Formula & Space group & Case & Method & Result \\
\hline
MnGaAl2 & I4/mmm & - & PBEsol+DMFT & largest long-lived d-shell local moment in the paramagnetic state 1.770 Bohr magnetons; largest instantaneous d-electron local moment 2.451 Bohr magnetons \\
TiSn$_{2}$NbTe$_{8}$ & P3m1, no. 156 & - & PBEsol+DMFT & largest long-lived d-shell local moment in the paramagnetic state 0.321 Bohr magnetons; largest instantaneous d-electron local moment 1.800 Bohr magnetons; quasiparticle mass enhancement 1/Z 1.131 \\
Pd$_{2}$GeO$_{6}$ & C2/m, no. 12 & - & PBEsol+DMFT & largest long-lived d-shell local moment in the paramagnetic state 0.037 Bohr magnetons; largest instantaneous d-electron local moment 1.109 Bohr magnetons \\
MnFeCoNi & R3m, no. 160 & ε$_{biax}$ = +4.5% in the (0001) plane & PBEsol+DMFT & largest long-lived d-shell local moment in the paramagnetic state 2.300 Bohr magnetons; largest instantaneous d-electron local moment 2.890 Bohr magnetons \\
monoclinic AlNbO$_{4}$ & C2/m, no. 12 & +0.75% [010] uniaxial strain & PBEsol+DMFT & largest long-lived d-shell local moment in the paramagnetic state 0.000 Bohr magnetons; largest instantaneous d-electron local moment 1.371 Bohr magnetons \\
Ti$_{6}$Al$_{2}$O & P-3m1, no. 164 & 9 GPa & PBEsol+DMFT & largest long-lived d-shell local moment in the paramagnetic state 0.216 Bohr magnetons; largest instantaneous d-electron local moment 1.647 Bohr magnetons; quasiparticle mass enhancement 1/Z 1.265 \\
CrRu$_{2}$Rh$_{6}$ & C2/m, no. 12 & ε$_{biax}$ = +2.4% in the (001) plane & PBEsol+DMFT & largest long-lived d-shell local moment in the paramagnetic state 0.558 Bohr magnetons; largest instantaneous d-electron local moment 2.215 Bohr magnetons; quasiparticle mass enhancement 1/Z 1.265 \\
Ca$_{2}$Ni$_{6}$SnC & R-3m, no. 166 & ε$_{biax}$ = -2.4% in the (0001) plane & PBEsol+DMFT & largest long-lived d-shell local moment in the paramagnetic state 0.045 Bohr magnetons; largest instantaneous d-electron local moment 0.980 Bohr magnetons; quasiparticle mass enhancement 1/Z 1.297 \\
FeCoPt & P6$_{3}$/mmc, no. 194 & 3 GPa & PBEsol+DMFT & largest long-lived d-shell local moment in the paramagnetic state 2.494 Bohr magnetons; largest instantaneous d-electron local moment 2.742 Bohr magnetons \\
VW$_{3}$Se$_{6}$Te$_{2}$ & P-6m2, no. 187 & - & PBEsol+DMFT & largest long-lived d-shell local moment in the paramagnetic state 0.802 Bohr magnetons; largest instantaneous d-electron local moment 2.030 Bohr magnetons; quasiparticle mass enhancement 1/Z 1.571 \\
V3Se4 & P-1 & -0.75% uniaxial strain along [001] & PBEsol+DMFT & largest long-lived d-shell local moment in the paramagnetic state 2.163 Bohr magnetons; largest instantaneous d-electron local moment 2.583 Bohr magnetons \\
In$_{3}$Ag$_{2}$Co$_{2}$Sb$_{3}$ & P3m1, no. 156 & - & PBEsol+DMFT & largest long-lived d-shell local moment in the paramagnetic state 0.184 Bohr magnetons; largest instantaneous d-electron local moment 1.363 Bohr magnetons; quasiparticle mass enhancement 1/Z 1.232 \\
V$_{2}$GaC MAX phase & - & -1% [1-100] uniaxial strain & PBEsol+DMFT & largest long-lived d-shell local moment in the paramagnetic state 0.151 Bohr magnetons; largest instantaneous d-electron local moment 1.792 Bohr magnetons; quasiparticle mass enhancement 1/Z 1.214 \\
Fe$_{3}$CoPt$_{4}$ & C2/m, no. 12 & - & PBEsol+DMFT & largest long-lived d-shell local moment in the paramagnetic state 2.601 Bohr magnetons; largest instantaneous d-electron local moment 2.829 Bohr magnetons \\
MnRuRhGe & F-43m, no. 216 & ε$_{biax}$ = -3% in the (001) plane & PBEsol+DMFT & largest long-lived d-shell local moment in the paramagnetic state 3.565 Bohr magnetons; largest instantaneous d-electron local moment 3.729 Bohr magnetons \\
RhAgCuAl$_{5}$ & P3m1, no. 156 & - & PBEsol+DMFT & largest long-lived d-shell local moment in the paramagnetic state 0.033 Bohr magnetons; largest instantaneous d-electron local moment 1.066 Bohr magnetons; quasiparticle mass enhancement 1/Z 1.008 \\
FeIr$_{3}$ & Pm-3m, no. 221 & - & PBEsol+DMFT & largest long-lived d-shell local moment in the paramagnetic state 1.110 Bohr magnetons; largest instantaneous d-electron local moment 2.166 Bohr magnetons; quasiparticle mass enhancement 1/Z 1.570 \\
BaLaFeNbO$_{6}$ & Cm, no. 8 & - & PBEsol+DMFT & largest long-lived d-shell local moment in the paramagnetic state 3.812 Bohr magnetons; largest instantaneous d-electron local moment 3.842 Bohr magnetons \\
Fe$_{2}$Si & P-3m1, no. 164 & ε$_{biax}$ = +1% in the (0001) plane & PBEsol+DMFT & largest long-lived d-shell local moment in the paramagnetic state 2.313 Bohr magnetons; largest instantaneous d-electron local moment 2.581 Bohr magnetons \\
CrFePt6 & P4/mmm & - & PBEsol+DMFT & largest long-lived d-shell local moment in the paramagnetic state 3.342 Bohr magnetons; largest instantaneous d-electron local moment 3.633 Bohr magnetons \\
Ti$_{2}$Co & I4/mmm, no. 139 & -1.2% [110] uniaxial strain & PBEsol+DMFT & largest long-lived d-shell local moment in the paramagnetic state 0.284 Bohr magnetons; largest instantaneous d-electron local moment 1.650 Bohr magnetons; quasiparticle mass enhancement 1/Z 1.383 \\
Mn$_{2}$FePtNi$_{2}$ & P4mm, no. 99 & - & PBEsol+DMFT & largest long-lived d-shell local moment in the paramagnetic state 3.606 Bohr magnetons; largest instantaneous d-electron local moment 3.754 Bohr magnetons \\
MnGaGe & P4/nmm, no. 129 & ε$_{biax}$ = +2% in the (001) plane & PBEsol+DMFT & largest long-lived d-shell local moment in the paramagnetic state 1.886 Bohr magnetons; largest instantaneous d-electron local moment 2.569 Bohr magnetons \\
Mn$_{2}$AlZn & P4/mmm, no. 123 & - & PBEsol+DMFT & largest long-lived d-shell local moment in the paramagnetic state 2.443 Bohr magnetons; largest instantaneous d-electron local moment 2.873 Bohr magnetons \\